First-principles data

Vanadium on the indium site in bixbyite In2O3 (charge 0, spin 1, on the In site with 6 O at a mean 2.19 Å, about C2 symmetry, nucleus: In with 6 O at 2.14 to 2.23 Å, 3.33 Å from the atom with the most spin, mean of 2 alike) was studied in HSE06 (remark: rough, as it's sensitive to the k-mesh; the isotropic part lacks core polarization), where its Fermi contact hyperfine parameter a of ¹¹⁵In equals 59.7 MHz and its ¹¹⁵In anisotropic HF coupling A_aniso (A∥ = A_iso + 2A_aniso) equals 1.21 MHz. a rearranged form of fluorinated hexagonal La2O3(0001), with F, after adsorbing 5.0 HF per nm² (1.20 nm² cell) was studied in rev-vdW-DF2//r2SCAN+rVV10 (remark: a rebuilt layer, which a real surface needn't reach), where its vacuum level shift relative to the unmodified surface, referenced to the electrostatic potential deep in the slab equals -0.54 eV. Within rev-vdW-DF2, the reaction Ni(Me-amd)2* → Ni(Me-amd)* + Me-amd* on Al/Ni-terminated NiAl(110) precovered with 12.2 Al per nm² (1.64 nm² cell, Me-amd: N,N'-dimethylacetamidinate) (remark: this method missed its lab check on clean surfaces' barriers; the barrier may be far too high, as the top wasn't joined to the reactant; no saddle, as the path falls straight to the products; further bonds break past the saddle) is found to have an E_a,app along the proposed path (gas-phase reactant as reference) of -4.11 eV. An O atom (bonded to 1 In, 1 Ga and 2 Zn at 1.94 to 2.28 Å) in amorphous indium gallium zinc oxide with an atomic ratio of In:Ga:Zn = 3:1:1 (melt-quench model no. 7, without defects) was studied in LAK on r2SCAN geometries (remark: such values missed their lab check; a learned potential made the glass), where its NQCC C_Q for ¹⁷O equals -2.39 MHz. the Si-O bond of Si(OH)2-O in the Si(OH)2O(SiH2O)3 ring broken by aqueous H2PO4⁻, as a cluster model of SiO2 (3 extra explicit H2O, [etchant] = 1 M, associative pathway) was studied in B3LYP-D4/C-PCM (remark: this method missed its lab check), where its ΔG(lower → upper point) at T = 25 °C using the barrier-determining pair from ωB97M-V equals 69.9 kJ/mol. Within r2SCAN ΔSCF on HSE06 geometries, a Si atom (bonded to 3 O at 1.63 to 1.67 Å and 1 Si at 2.48 Å; 1.3 Å from the defect's centre; 5.3 Å into the amorphous SiO2 from the other interface) at an O vacancy (charge 0; 5.1 Å into the amorphous SiO2 from the interface) in a stack of SiO2 on the Si3N4 substrate (remark: atoms' shifts narrowly missed their lab check; one small model of the interface; the frozen core made Si's shifts 12% too large in test molecules; includes this model's interface dipole) is found to have a silicon 2p binding energy minus its average over the interior of the amorphous Si3N4 lacking the defect of 1.09 eV. Re_Mg in MgO (charge +1, spin 1, about D4h symmetry, nucleus: Mg with 6 O at 2.06 to 2.15 Å, 3.02 Å from the atom with the most spin, mean of 8 alike) was studied in r2SCAN on HSE06 geometries (remark: the isotropic part lacks core polarization), where its isotropic part of the ²⁵Mg hyperfine tensor equals -0.51 MHz and its axial component b of the ²⁵Mg hyperfine tensor (A_∥ = A_iso + 2b) equals -0.14 MHz. Within LAK ΔSCF on r2SCAN geometries, an O atom (neighbours Zn at 1.91 Å (which has 4 O), Zn at 1.99 Å (4 O), Zn at 2.02 Å (5 O), Zn at 2.03 Å (4 O); 3.3 Å from the defect) at an O vacancy (charge 0; the missing O was bonded to 2 Ga and 1 Zn; nearest metals Ga at 1.3 Å, Ga at 1.5 Å, Zn at 2.6 Å, Zn at 3.1 Å and Zn at 3.1 Å) in Ga-Zn-O in the amorphous phase (Ga:Zn at. ratio 1:5) (remark: not checked against measurements; a learned potential made the glass) is found to have an O 1s core-level binding energy shift relative to the O average in the defect-free film of -0.25 eV.